Calculated properties

ordered Cs₀.₅Rb₀.₅Ag₃TeS [Cm, No. 8] by mBEEF (remark: doubtful: it includes the strain energy of another functional's geometry) -> CsRbAg₆Te₄–CsRbAg₆S₄ mixing energy (C2/m endmembers as reference) 6.035 meV per atom